## palladium zinc silicide (Pd₆ZnSi) (space group I4/mmm, no. 139), (100) facet, 8.1 Å thick film
rev-vdW-DF2 results
workfunction: 5.0 eV

## Ca₃Ag₃As₂Sb (space group P6̄2m, no. 189), (101̄0) facet, 18.7 Å thick film
DFT-r2SCAN results
remark: doubtful
workfunction: 2.2 eV